{"formula": "Ag2WO4", "sg": "Pnn2, orthorhombic", "measured": "Ag2WO4 (phase not stated): formation enthalpy -221.2 kcal/mol (298 K)", "xc": "RPBE", "formation energy [eV per atom]": -1.17}
{"formula": "cubic RbBH4", "sg": "F-43m, cubic", "xc": "HSE06+D3", "calculated least direct gap [eV]": 7.39}
{"formula": "IrSe2", "sg": "Pnma, orthorhombic", "xc": "HSE06+D3", "formation energy [eV per atom]": -0.51}
{"formula": "hematite (Fe2O3)", "measured": "ordered moment 5 μB (α, corundum, for Fe, approximate, neutron diffraction)", "xc": "B3LYP", "spin moment of Fe [μB]": 3.85}